Computed values

| Compound | Method | Remark | Result |
|---|---|---|---|
| amorphous yttrium lutetium hafnium oxide (Lu/(Y+Lu+Hf) = 0.27, Hf/(Y+Lu+Hf) = 0.2) | r2SCAN+rVV10 | a learned potential made the glass; this method failed its lab check; its conductivities tend to be low | Allen-Feldman thermal conductivity (100 K) 0.423 W/(m K); Allen-Feldman thermal conductivity (150 K) 0.573 W/(m K); Allen-Feldman thermal conductivity (200 K) 0.677 W/(m K); Allen-Feldman thermal conductivity (250 K) 0.748 W/(m K); Allen-Feldman thermal conductivity (400 K) 0.854 W/(m K); Allen-Feldman thermal conductivity (500 K) 0.884 W/(m K) |
| amorphous AlSiON (38.9 at.% Al, 4.8 at.% Si, 32.6 at.% O and 23.6 at.% N) | r2SCAN+rVV10 | a learned potential made the glass; this method failed its lab check; its conductivities tend to be low | Allen-Feldman thermal conductivity (100 K) 0.557 W/(m K); Allen-Feldman thermal conductivity (150 K) 0.897 W/(m K); Allen-Feldman thermal conductivity (200 K) 1.16 W/(m K); Allen-Feldman thermal conductivity (250 K) 1.35 W/(m K); Allen-Feldman thermal conductivity (400 K) 1.67 W/(m K); Allen-Feldman thermal conductivity (500 K) 1.78 W/(m K) |
| amorphous indium zinc tungsten gallium oxide (Zn/(In+Zn+W+Ga) = 0.27, W/(In+Zn+W+Ga) = 0.16, Ga/(In+Zn+W+Ga) = 0.1) | r2SCAN+rVV10 | a learned potential made the glass; this method failed its lab check; its conductivities tend to be low | Allen-Feldman thermal conductivity (100 K) 0.411 W/(m K); Allen-Feldman thermal conductivity (150 K) 0.530 W/(m K); Allen-Feldman thermal conductivity (200 K) 0.610 W/(m K); Allen-Feldman thermal conductivity (250 K) 0.665 W/(m K); Allen-Feldman thermal conductivity (400 K) 0.751 W/(m K); Allen-Feldman thermal conductivity (500 K) 0.777 W/(m K) |
| amorphous Te-Si-Sb (15 at.% Si and 9 at.% Sb, balance Te) | r2SCAN+rVV10 | a learned potential made the glass; this method failed its lab check; its conductivities tend to be low | Allen-Feldman thermal conductivity (100 K) 0.110 W/(m K); Allen-Feldman thermal conductivity (150 K) 0.114 W/(m K); Allen-Feldman thermal conductivity (200 K) 0.115 W/(m K); Allen-Feldman thermal conductivity (250 K) 0.116 W/(m K); Allen-Feldman thermal conductivity (400 K) 0.117 W/(m K); Allen-Feldman thermal conductivity (500 K) 0.117 W/(m K) |
| amorphous Si30Te50Se20 | r2SCAN+rVV10 | a learned potential made the glass; this method failed its lab check; its conductivities tend to be low | Allen-Feldman thermal conductivity (100 K) 0.107 W/(m K); Allen-Feldman thermal conductivity (150 K) 0.113 W/(m K); Allen-Feldman thermal conductivity (200 K) 0.117 W/(m K); Allen-Feldman thermal conductivity (250 K) 0.119 W/(m K); Allen-Feldman thermal conductivity (400 K) 0.121 W/(m K); Allen-Feldman thermal conductivity (500 K) 0.122 W/(m K) |
| amorphous Si0.37C0.452N0.178:H (27 at.% H, 2.168 g/cm3) | r2SCAN+rVV10 | a learned potential made the glass; this method failed its lab check; its conductivities tend to be low | Allen-Feldman thermal conductivity (100 K) 0.355 W/(m K); Allen-Feldman thermal conductivity (150 K) 0.538 W/(m K); Allen-Feldman thermal conductivity (200 K) 0.668 W/(m K); Allen-Feldman thermal conductivity (250 K) 0.759 W/(m K); Allen-Feldman thermal conductivity (400 K) 0.904 W/(m K); Allen-Feldman thermal conductivity (500 K) 0.950 W/(m K) |
| amorphous IZO (Zn:In = 69:31) | r2SCAN+rVV10 | a learned potential made the glass; this method failed its lab check; its conductivities tend to be low | Allen-Feldman thermal conductivity (100 K) 0.478 W/(m K); Allen-Feldman thermal conductivity (150 K) 0.613 W/(m K); Allen-Feldman thermal conductivity (200 K) 0.703 W/(m K); Allen-Feldman thermal conductivity (250 K) 0.763 W/(m K); Allen-Feldman thermal conductivity (400 K) 0.853 W/(m K); Allen-Feldman thermal conductivity (500 K) 0.879 W/(m K) |
| amorphous silicon aluminum boron oxide (Si0.81Al0.13B0.06O1.905) | r2SCAN+rVV10 | a learned potential made the glass; this method failed its lab check; its conductivities tend to be low | Allen-Feldman thermal conductivity (100 K) 0.464 W/(m K); Allen-Feldman thermal conductivity (150 K) 0.642 W/(m K); Allen-Feldman thermal conductivity (200 K) 0.766 W/(m K); Allen-Feldman thermal conductivity (250 K) 0.856 W/(m K); Allen-Feldman thermal conductivity (400 K) 1.02 W/(m K); Allen-Feldman thermal conductivity (500 K) 1.08 W/(m K) |
| amorphous HfAlLaON (35.2 at.% Hf, 2 at.% Al, 2 at.% La, 30.5 at.% O and 30.5 at.% N) | r2SCAN+rVV10 | a learned potential made the glass; this method failed its lab check; its conductivities tend to be low | Allen-Feldman thermal conductivity (100 K) 0.405 W/(m K); Allen-Feldman thermal conductivity (150 K) 0.545 W/(m K); Allen-Feldman thermal conductivity (200 K) 0.656 W/(m K); Allen-Feldman thermal conductivity (250 K) 0.740 W/(m K); Allen-Feldman thermal conductivity (400 K) 0.879 W/(m K); Allen-Feldman thermal conductivity (500 K) 0.923 W/(m K) |
| amorphous HfAlSiON (25.8 at.% Hf, 7.9 at.% Al, 6 at.% Si, 30.2 at.% O and 30.2 at.% N) | r2SCAN+rVV10 | a learned potential made the glass; this method failed its lab check; its conductivities tend to be low | Allen-Feldman thermal conductivity (100 K) 0.349 W/(m K); Allen-Feldman thermal conductivity (150 K) 0.490 W/(m K); Allen-Feldman thermal conductivity (200 K) 0.606 W/(m K); Allen-Feldman thermal conductivity (250 K) 0.696 W/(m K); Allen-Feldman thermal conductivity (400 K) 0.851 W/(m K); Allen-Feldman thermal conductivity (500 K) 0.902 W/(m K) |
| amorphous silicon magnesium lanthanum oxide (Mg/(Si+Mg+La) = 0.26, La/(Si+Mg+La) = 0.08) | r2SCAN+rVV10 | a learned potential made the glass; this method failed its lab check; its conductivities tend to be low | Allen-Feldman thermal conductivity (600 K) 1.04 W/(m K) |
| amorphous zirconium aluminum hafnium silicon oxide (Al/(Zr+Al+Hf+Si) = 0.23, Hf/(Zr+Al+Hf+Si) = 0.18, Si/(Zr+Al+Hf+Si) = 0.17) | r2SCAN+rVV10 | a learned potential made the glass; this method failed its lab check; its conductivities tend to be low | Allen-Feldman thermal conductivity (100 K) 0.414 W/(m K); Allen-Feldman thermal conductivity (150 K) 0.599 W/(m K); Allen-Feldman thermal conductivity (200 K) 0.738 W/(m K); Allen-Feldman thermal conductivity (250 K) 0.839 W/(m K); Allen-Feldman thermal conductivity (400 K) 1.01 W/(m K); Allen-Feldman thermal conductivity (500 K) 1.06 W/(m K) |